RPBE//rev-vdW-DF2 run on dissociation of adsorbed MoO2Br2 into adsorbed MoOBr2 and O on H-precovered Mo(321) (10.8 H atoms per nm²), surface cell area 1.11 nm² (remark: further bonds break past the saddle) finished: apparent activation barrier, referenced to the gas-phase reactant = -2.16 eV, transition-state energy relative to that on the clean surface, both referenced to the gas phase = 2.03 eV
r2SCAN+rVV10//rev-vdW-DF2 run on the reaction Rh(EtCp)(cod)* → Rh(EtCp)* + cod* on Rh(211), cod: 1,5-cyclooctadiene (remark: the same calculation in rev-vdW-DF2 missed its lab check; the barrier may be far too high, as the path may not begin at the reactant's lowest pose; DFT didn't follow the whole path; the slab's lower magnetic state isn't used) finished: apparent activation barrier, referenced to the gas-phase reactant = -3.42 eV
optB88-vdW//rev-vdW-DF2 run on the reaction CH3OH* → CH2OH* + H* on Ru(0001) precovered with 2.9 PF3 per nm², 1.02 nm² cell (remark: the same calculation in rev-vdW-DF2 missed its lab check on clean surfaces' barriers; any barrier to entering the layer is left out) finished: apparent activation barrier, referenced to the gas-phase reactant = -0.17 eV
optB88-vdW//rev-vdW-DF2 run on the reaction Ir(CH2CHCHCH2)(Cp)* → Ir(CH2CHCCH2)(Cp)* + H* on Ir(111) precovered with 1.9 (Cp) per nm², 1.61 nm² cell (remark: the same calculation in rev-vdW-DF2 missed its lab check on clean surfaces' barriers; the layer has a lower arrangement that the search missed; any barrier to entering the layer is left out) finished: apparent activation barrier, referenced to the gas-phase reactant = -0.66 eV
r2SCAN+rVV10//rev-vdW-DF2 run on the reaction Co(Me-amd)2* → Co(Me-amd)* + Me-amd* on Si-terminated CoSi2(111) precovered with 8.1 H per nm², 1.49 nm² cell, Me-amd: N,N'-dimethylacetamidinate (remark: the same calculation in rev-vdW-DF2 missed its lab check on clean surfaces' barriers; the layer has a lower arrangement that the search missed; the saddle has no imaginary mode on a rigid slab; may be bound too weakly, as this method favours another spin) finished: apparent activation barrier, referenced to the gas-phase reactant = -3.70 eV
RPBE//rev-vdW-DF2 run on SiH2I2(ads) → SiH2I(ads) + I(ads) on Si-terminated tetragonal MoSi2(112), PF3-precovered at 4.0 nm⁻², surface cell area 1.24 nm² (remark: the layer has a lower arrangement that the search missed; the surface itself rearranges; counts from the reactant's rearranged layer; the top may be too high, as its layer is in a higher form than the reactant's; the search may have missed a lower arrangement of the layer; any barrier to entering the layer is left out; only an estimate, as no saddle converged) finished: apparent activation barrier, referenced to the gas-phase reactant = 1.15 eV
rev-vdW-DF2 run on reaction Ni(acac)2* → Ni(CH3C(O)CHC(CH2)O)(acac)* + H* on Ni/Si-terminated NiSi(111) precovered with 3.9 CH3 per nm², 1.54 nm² cell, acac: acetylacetonate (remark: this method missed its lab check on clean surfaces' barriers; any barrier to entering the layer is left out) finished: apparent activation barrier, referenced to the gas-phase reactant = -0.24 eV
RPBE//rev-vdW-DF2 run on reaction Ni(Me-amd)2* → Ni(CH3NC(CH3)NCH2)(Me-amd)* + H* on Al/Ni-terminated NiAl(110) precovered with 5.5 C2H5 per nm², 1.64 nm² cell, Me-amd: N,N'-dimethylacetamidinate (remark: the barrier may be far too high, as the path may not begin at the reactant's lowest pose; counts from the reactant's rearranged layer; the top may be too high, as its layer is in a higher form than the reactant's; the search may have missed a lower arrangement of the layer; getting through the layer probably has a higher barrier) finished: apparent activation barrier, referenced to the gas-phase reactant = 5.30 eV